First-principles data

orthorhombic Ag2GeSeS2 (No. 36) was studied in r²SCAN+rVV10, where its density equals 5.16 g/cm3, its energy relative to competing phases equals 17 meV per atom and its atomisation energy per atom equals 3.45 eV atom⁻¹.

Within r2SCAN, Mn3Pt7Au2 (C2221) is found to have a magnetic moment of 1.12 μB per atom.

tetragonal Co4Fe (No. 87) was studied in r2SCAN, where its formation energy of the most stable exchange antisite pair equals 0.11 eV.

hexagonal Hf2ScAuN2 (No. 194) was studied in LDA, where its formation energy per atom equals -1.64 eV atom⁻¹.

rhombohedral Zn29Zr16Li3 (No. 155) was studied in r2SCAN, where its bulk modulus B_0 equals 105 GPa.

Within PBEsol, monoclinic BaZnPO4F (No. 14) is found to have a bulk modulus B_0 of 57 GPa.

Within PBEsol, La2TeO6 (P212121) is found to have a magnetic moment of 0.00 μB per atom.

rhombohedral magnesium hexafluorostannate (MgSnF6) (No. 148) was studied in r2SCAN, where its bulk modulus B_0 equals 22 GPa.